Computed values

an O vacancy with added 2 H near the interface of orthorhombic Hf0.5Zr0.5O2(100) on amorphous SiO2, 5.9 Å into the orthorhombic Hf0.5Zr0.5O2 from interface 1 by DFT-HSE06 (remark: one site in one model; this method missed its lab check) → transition level above valence band of orthorhombic Hf0.5Zr0.5O2 (+2/0) 3.42 eV, transition level above valence band of orthorhombic Hf0.5Zr0.5O2 (0/-1) 4.91 eV, transition level above valence band of orthorhombic Hf0.5Zr0.5O2 (-3/-4) 5.51 eV
amorphous In2O3, O atom (bonded to 4 In; 3.80 Å from the defect) at interstitial H (charge -1; as H on metal; nearest metals In at 1.9 Å, In at 2.1 Å, In at 2.9 Å, In at 3.3 Å and In at 3.4 Å) by HSE06 on r²SCAN geometries (remark: such values missed their lab check; a learned potential made the glass; usually not the lowest form at this charge) → quadrupole coupling C_Q of ¹⁷O 2.47 MHz
4H-SiC, Ga substituting for Si neighboring Sc substituting for Si, 4H polytype, charge -1, spin 1/2, on the hexagonal site of Si and the quasi-cubic site of Si, about Cs symmetry, nucleus: Si with 4 C at 1.87 to 1.89 Å, 4.51 Å from the atom with the most spin, mean of 2 alike by PBEsol on HSE06 geometries (remark: the isotropic part lacks core polarization) → isotropic ²⁹Si hyperfine coupling a -3.49 MHz, axial ²⁹Si hyperfine coupling b (A∥ = a + 2b) -1.81 MHz
a shorted capacitor of wurtzite Al0.86Sc0.14N (0001) between W-ended WN(0001) electrodes, 8 cation planes thick, ordered alloy with zigzag chains of the rarer cation, NiAs-type WN strained to fit the film, abrupt single-domain model, at the interface that the polarization points away from by r²SCAN+rVV10 (remark: not checked against measurements) → distance from the film's outermost cations to the electrode's first plane 2.58 Å, buckling of the electrode's first plane 0.18 Å, Bader charge of the nearer half of the electrode 3.62 e/nm², mean Bader charge of the film's outermost N -2.08 e, greatest height of the film's N beyond its outermost cations 0.86 Å
the aqueous cleavage of the Si-O bond of Si(OH)3-OSi(NH2)3 (a cluster model of silicon oxynitride) by acid hydrolysis with H3O⁺, 3 further explicit waters, etchant at 1 mol/L, associative path by ωB97M-V/SMD//B3LYP-D4 (remark: this method missed its lab check) → Gibbs energy barrier at 25 °C (largest rise from the reactants or any minimum reached first) 92.4 kJ/mol, log10 of the Eyring rate per bond in s⁻¹ (25 °C, 1 mol/L of etchant) -3.4, log10 of the second-order Eyring rate constant per bond in L mol⁻¹ s⁻¹ (25 °C, dilute limit) 0.4
ClF₃ on GaN(0001), top Ga atoms three-quarters OH-terminated and one-quarter H₂O-terminated, coverage 0.95 per nm², reacted: split into OFCl (with O from the surface, unbound) and 2 × F (on Ga), 2 Cl-F bonds opened by rev-vdW-DF2//r²SCAN+rVV10 (remark: not checked against measurements; the slab has an unscreened polarization field; the surface is metastable, as it has a lower form; other products may be lower) → reactive adsorption energy from the gas (negative if exothermic) -2.21 eV
hydroxylated monoclinic HfO2(-111), with 2.3 terminal OH and 2.3 bridging OH per nm², Si atom (bonded to 2 Cl, and to O of the surface) of intact adsorbed SiCl2, coverage 0.76 per nm² by HSE06 ΔSCF on r²SCAN+rVV10 geometries (remark: its lab check passed, but had no case like this; at best metastable, as a reacted form is lower) → core-level Si 2p3/2 binding energy (from the vacuum level of the adsorbate-free surface, calibrated to one measured line) 106.85 eV
Al₀.₇₅Sc₀.₂₅N with 6.25% cation-site Zr doping compensated by 2.08% cation-site vacancies in the layered-hexagonal (h-BN-type) phase, layers held planar, clamped to the wurtzite phase's (0001) plane at 0% biaxial strain, one quasi-random Al32Sc12Zr3N48 cell by DFT-PBEsol (remark: not checked against measurements) → lattice constant a 3.284 Å, lattice constant c 4.479 Å
amorphous indium gallium zinc oxide with an atomic ratio of In:Ga:Zn = 3:1:2, In atom (neighbours O at 2.05, 2.08, 2.09, 2.14 and 2.29 Å; nearest metal Ga at 3.03 Å; 2.59 Å from the defect) at an O vacancy (charge +2; the missing O was bonded to 1 In, 1 Ga and 1 Zn; nearest metals Zn at 1.8 Å, Ga at 2.0 Å, In at 2.6 Å, In at 3.3 Å and In at 3.4 Å) by r²SCAN ΔSCF (remark: not checked against measurements; a learned potential made the glass; the structure isn't a minimum in HSE06; without the cell's charged background, about 0.2 eV higher per unit of positive charge) → core-level In 3d binding-energy shift (relative to its element's mean in the defect-free film) 0.29 eV
gas-phase dissociative electron attachment e⁻ + GaMe2(iPr-amd) → GaMe(iPr-amd) + CH3⁻, iPr-amd: N,N'-diisopropylacetamidinato by r²SCAN-D4//ωB97X-D3(BJ) (remark: not checked against measurements) → thermochemical threshold energy at 0 K 3.19 eV
free-standing slab model of the anatase (I41/amd) TiO₂ (101) surface containing 6 cation layers, 2×1 cell, bare, doped with 1 Ce for Ti per 39 Å² cell, dopants in the middle layers by r²SCAN+rVV10 (remark: not checked against measurements) → mean effective coordination number of Ce 5.9, mean bond length of Ce 2.164 Å, mean Bader charge of Ce 2.39 e, mean change in the bond vectors far from the dopants 0.02 Å
amorphous InZnO_x (In/Zn = 2/1), In atom (bonded to 6 O at 2.09 to 2.43 Å), defect-free, quenched sample 3 by DFT-r2SCAN (remark: such values missed their lab check, which had only other elements; a learned potential made the glass) → quadrupole coupling C_Q of ¹¹⁵In 300 MHz, field-gradient asymmetry η 0.43
beta-Si₃N₄ (P6₃/m), B substituting for Si neighboring Hf substituting for Si, in its lowest form at each charge by DD-r²SCAN (remark: not checked against measurements) → transition level above valence band (0/-1) 1.47 eV, pressure coefficient of the transition level's height above the valence band (0/-1) 3 meV/GPa, pressure coefficient of the transition level's depth below the conduction band (0/-1) 11 meV/GPa
reaction Al(C2H5)3* + ZrCpCl3* → Al(C2H5)3Cl* + ZrCpCl2* on Al-terminated D023-ZrAl3(110) by r²SCAN+rVV10//rev-vdW-DF2 (remark: this method puts whole depositions too far uphill) → reaction energy (each species adsorbed separately) 0.06 eV
rhombohedral LaAlO₃, N substituting for O, net spin 1 μB at charge +2 and 2 μB at charge +1, in a metastable form at charge +1 by DFT-HSE06 (remark: one charge is never the lowest (negative U); a lower electronic state was found) → transition level above valence band (+2/+1) 4.63 eV, transition level below conduction band (+2/+1) 0.83 eV
rearrangement of Hf(NH₃)F* into Hf(NH₂)(HF)* on the Hf/N termination of HfN(100) by optB88-vdW//rev-vdW-DF2 (remark: the same calculation in rev-vdW-DF2 missed its lab check; probably too high; no saddle, and the path may rise further; a reactant or product has no intact minimum) → energy of the proposed path's top above the adsorbed reactant 2.41 eV
Mo substituting for Si near the interface of amorphous SiO₂ on single-layer MoS₂, 3.1 Å into the amorphous SiO2 from interface 2, at a site bonded to 4 O, Fermi level at the VBM of monolayer MoS2, against bcc Mo and Si by r²SCAN+rVV10 (remark: one site in one model; includes a wider rearrangement of the stack; not checked against measurements) → formation energy (charge 0) 4.04 eV
zinc-blende AlAs (F4̄3m), C substituting for As neighboring Te substituting for As, charge 0, atom: Te with 4 Al at 2.67 to 2.77 Å, part of the defect by HSE06 ΔSCF on r²SCAN geometries (remark: such values missed their lab check, which had only other elements; one k-point can split like atoms by about 0.3 eV) → core-level Te 3d binding-energy shift (relative to Te on As's site at charge +1) -0.38 eV
Sb-doped MgZnO₂ (Pmc2₁), 6.25% Sb_Mg, 1.3×10²¹ cm⁻³, ordered alloy, periodic array of neutral dopants, at the undoped r2SCAN lattice, site symmetry m, no spin-orbit coupling by HSE06 on r²SCAN geometries (remark: not checked against measurements; another form is close in energy, and other methods may prefer it) → Fermi level above the conduction band edge (undoped host with as many electrons in rigid bands) 1.103 eV, density of states at the Fermi level (undoped host with as many electrons in rigid bands) 2.2e+21 per eV per cm³
Si(100)-(2×1), with one OH and one H on each dimer, and every OH on the same side of the row, band of the antisymmetric Mo-O stretch of O bonded to Mo and Si (mixed with the Si-O stretch of O bonded to Mo and Si; one mode per cell) at the reacting site after the step O-H* + O-MoO2Cl* → (O)2MoO2* + HCl (earlier: MoO2Cl2 binds at O-H and loses Cl as HCl), 1.2 nm² cell by rev-vdW-DF2 (remark: the product may have lower forms) → mean length of the stretching bonds 1.893 Å
Be_i in amorphous Ti₄₂Si₈N₅₀, relaxed from the largest voids, mean over sites by PBEsol on r²SCAN geometries (remark: the same calculation in r2SCAN missed its lab check; a learned potential made the glass; single hops understate the barrier to diffusion) → barrier of the easiest single hop 0.88 eV, solution energy at the easiest hop's saddle (against bulk Be) 0.16 eV
amorphous GaZnO_x (Ga/Zn = 2/1), O atom (neighbours Ga at 1.84 Å (which has 4 O), Ga at 1.87 Å (4 O), Zn at 2.06 Å (2 O); 3.32 Å from the defect) at an O vacancy (charge 0; the missing O was bonded to 2 Ga and 2 Zn; nearest metals Zn at 1.6 Å, Zn at 1.6 Å, Ga at 1.9 Å, Ga at 2.5 Å and Ga at 3.5 Å) by DFT-r2SCAN (remark: not checked against measurements; a learned potential made the glass; with the core hole its sign may differ) → initial-state O 1s binding-energy shift (relative to its element's mean in the defect-free film) 0.54 eV, initial-state O 1s binding-energy shift (relative to the same atom without the defect) -0.26 eV
low-density amorphous InGaZnO₄ (5.24 g/cm³), H atom (neighbours Zn at 1.56 Å (which has 2 O), Zn at 1.99 Å (4 O); nearest O at 2.50 and 2.64 Å) at an O vacancy with one H 2.5 Å away (charge 0; as H on metal; the missing O was bonded to 1 Ga and 2 Zn; the metals nearest to the vacant site are Ga at 1.7 Å, Zn at 1.8 Å, Zn at 2.2 Å, Ga at 3.5 Å and Zn at 3.6 Å) by HSE06 on r²SCAN geometries (remark: a learned potential made the glass; this form is never the stable one in HSE06) → net s spin on the atom (in its PAW sphere) 0.017 electrons
As substituting for Si at the coincidence interface of tetragonal MoSi₂(110) with bilayer graphene, one solute atom per 0.71 nm², matched at 4:13 surface cells, rotated by 13.9°, graphene strained by 2.1% and 1.8% by RPBE+D4 (remark: not checked against measurements; an idealized interface, with no sites tried inside the graphene) → segregation energy from a substitutional site in bulk MoSi2 (negative if bound) (most stable site) -0.80 eV
the reaction Ni(CH2CHCH2)Cp(g) + 16 H2O(g) → Ni(s) + 8 CO2(g) + 21 H2(g) by optB88-vdW//rev-vdW-DF2 (remark: this method missed its lab check, putting depositions too far uphill) → electronic reaction energy 5.17 eV, reaction free energy with each gas at 1 bar (200 °C) -4.34 eV, reaction free energy with each gas at 1 bar (300 °C) -5.57 eV, reaction free energy with each gas at 1 bar (400 °C) -6.85 eV
Si on Ru's site in amorphous Ru46W28N26, mean over sites by PBEsol on r²SCAN geometries (remark: not checked against measurements; a learned potential made the glass; only 2 sites gave a value) → substitution energy (against bulk Si and bulk Ru) -1.07 eV
nitrogen substituting for oxygen near the interface of amorphous SiO₂ on amorphous InGaZnO₄, 6.5 Å into the amorphous InGaZnO4 from interface 1 by TASK (remark: one site in one model; includes a wider rearrangement of the stack; an unsure charge correction; the same calculation in HSE06 missed its lab check) → transition level above valence band of amorphous InGaZnO4 (+4/-1) 1.26 eV
a single Mn adatom at a B step (with a triangular microfacet) of Pd(111) by transition-state theory on PBEsol (remark: the same calculation in r2SCAN+rVV10 missed its lab check on barriers; only a scale, as the barrier is under 3 kT) → rate per path of hopping on the terrace (250 °C) 2.2e+11 s⁻¹, rate per path of hopping on the terrace (400 °C) 3.7e+11 s⁻¹
Co-substituted ZnO in the layered hexagonal phase, kept flat, with Co at 8.33% cation-site occupancy, stress-free, one quasi-random Zn44Co4O48 cell by DFT (LDA) (remark: not checked against measurements; a structure has almost no gap, so the k-mesh may be too coarse) → energy relative to the wurtzite phase 121.1 meV per formula unit
BN (F4̄3m), Mn substituting for B, charge +1, spin 1/2, about D2d symmetry, nucleus: B with 4 N at 1.54 to 1.57 Å, 2.62 Å from the atom with the most spin, mean of 8 alike by DD-PBE0 on HSE06 geometries → isotropic ¹¹B hyperfine coupling a 3.48 MHz, axial ¹¹B hyperfine coupling b (A∥ = a + 2b) 1.53 MHz, quadrupole coupling eQVzz/h of ¹¹B -0.38 MHz, net spin on the atom (in its Voronoi cell) 0.003 electrons
clean InP(111)A-2×2, reaction Ga(CH3)3(g) → Ga(CH3)2* + CH3* (dissociative adsorption; Ga(CH3)2 goes to the P atom and CH3 to the In atom) at two bonded surface atoms (bare In and bare P), 1.80 nm² cell by ωB97M-V//r²SCAN+rVV10 (remark: r2SCAN+rVV10 missed its lab check on barriers) → activation barrier (from the adsorbed state) 0.18 eV, transition-state energy (relative to the separated reactants) -0.67 eV, reverse barrier 0.62 eV, overall barrier (largest rise from any state to a later one) 0.18 eV
amorphous indium gallium zinc oxide with an atomic ratio of In:Ga:Zn = 10:1:1, In atom (bonded to 6 O; 3.54 Å from the defect) at an O vacancy (charge 0; the missing O was bonded to 2 In, 1 Ga and 1 Zn; nearest metals In at 1.4 Å, Ga at 1.7 Å, In at 2.5 Å, Zn at 2.6 Å and In at 3.5 Å) by DFT-r2SCAN (remark: such values missed their lab check, which had only other elements; a learned potential made the glass) → quadrupole coupling C_Q of ¹¹⁵In -148 MHz, field-gradient asymmetry η 0.61